Simulation summary

Q: What does r2SCAN+rVV10 give for VOBr₂ (vanadium oxydibromide) in No. 71?
A: The volume is 21 Å³/atom.

Q: What does DFT (PBE) give for AgCuF₃ in No. 62?
A: The volume is 14 Å³/atom.

Task: estimate the DFT (PBE) result for LaRhTe in No. 216.
Answer: volume 26 Å³/atom

Task: estimate the r2SCAN+rVV10 result for CsCu₃Se₃ in No. 223.
Answer: volume 22 Å³/atom

Task: estimate the r2SCAN meta-GGA result for U₂BN in No. 11 (spin polarization neglected).
Answer: volume 14 Å³/atom

Task: estimate the r2SCAN meta-GGA result for MgCuBe in Imma.
Answer: volume 13 Å³/atom

Q: What does r2SCAN meta-GGA give for FeGeN₂ in No. 33?
A: The volume is 11 Å³/atom.

Q: What does r2SCAN+rVV10 give for ordered Cs₀.₅Rb₀.₅TcI₃ in No. 225?
A: The volume is 40 Å³/atom.

Task: estimate the r2SCAN meta-GGA result for K₂Pb(CO₃)₂ in No. 166.
Answer: volume 15 Å³/atom

Task: estimate the r2SCAN meta-GGA result for Sr₂EuSnS₄ in No. 65.
Answer: volume 27 Å³/atom

Q: What does r2SCAN meta-GGA give for NaLaHg2F8 in I422?
A: The volume is 15 Å³/atom.

Q: What does r2SCAN meta-GGA give for YRhB in No. 194?
A: The volume is 16 Å³/atom.

Task: estimate the r2SCAN+rVV10 result for K₄Ra₂PbAs₄ in No. 185.
Answer: volume 37 Å³/atom

Task: estimate the r2SCAN meta-GGA result for MgZnS2 in Pna21.
Answer: volume 21 Å³/atom

Task: estimate the HSE06 hybrid DFT result for ordered Zr₀.₅Ti₀.₅O₂ in No. 12.
Answer: volume 13 Å³/atom

Q: What does DFT (PBE) give for Tl2SrF4 in Pbam?
A: The volume is 23 Å³/atom.

Q: What does r2SCAN meta-GGA give for GdMg₆Ag in No. 225?
A: The volume is 23 Å³/atom.

Task: estimate the r2SCAN+rVV10 result for Cs₃Sc₂Br₉ in No. 160.
Answer: volume 34 Å³/atom

Task: estimate the r2SCAN+rVV10 result for InNbMo₂S₆ in No. 189.
Answer: volume 21 Å³/atom

Task: estimate the r2SCAN+rVV10 result for RbNi3O4 in P4/mmm.
Answer: volume 15 Å³/atom

Task: estimate the r2SCAN+rVV10 result for CuInP₂Se₆ (CIPSe) in No. 163.
Answer: volume 23 Å³/atom

Task: estimate the DFT (PBE) result for Nd₂RuOs₃B₄ in No. 5.
Answer: volume 15 Å³/atom

Task: estimate the DFT (PBE) result for YbB₆ (ytterbium hexaboride) in No. 221.
Answer: volume 10 Å³/atom

Q: What does DFT (PBE) give for LuAlO₃ (LuAP) in No. 62?
A: The volume is 10 Å³/atom.